Sc5Co in C2/m, +1% biaxial strain in the (001) plane, other dimensions held by PBEsol => DOS within ~0.2 eV of E_F 1.319 states/eV per atom, elastic strain energy 1.889 meV/atom, mean biaxial stress (tension positive) 1.617 GPa
In4SnSb2Se in I-42m by PBEsol => c44 24.62 GPa, Poisson's ratio from the Hill-averaged bulk and shear moduli 0.297, polycrystalline P-wave velocity 3.421 km s⁻¹, isotropic aggregate V_S 1.837 km s⁻¹, θ_D from the mean sound velocity 189.2 K
BaYPd4 in F-43m by r2SCAN => reflectance R at λ = 589 nm 55.71 %, optical constant n at 589 nm 2.863, imaginary refractive index (589 nm) 3.307, optical constant n at 193 nm 1.009, imaginary refractive index (193 nm) 1.676
Pd3C in R-3c by MVS => DOS within ~0.2 eV of E_F 0.398 states/eV per atom